Calculated properties

crystal  case  method  remark  net spin within the atom's Voronoi cell [electrons]
GaP  complex of interstitial H and a P vacancy defect, charge -1, spin 1/2, about Cs symmetry, nucleus: P with 4 Ga at 2.35 to 2.39 Å, 2.39 Å from the atom with the most spin, mean of 2 alike  r2SCAN on HSE06 geometries  -  0.053
m-HfO2  Ba replacing Hf, charge -1, spin 1/2, about C1 symmetry, nucleus: Hf with 7 O at 2.02 to 2.32 Å, 2.12 Å from the atom with the most spin  r2SCAN on HSE06 geometries  this charge is never the stable one  0.002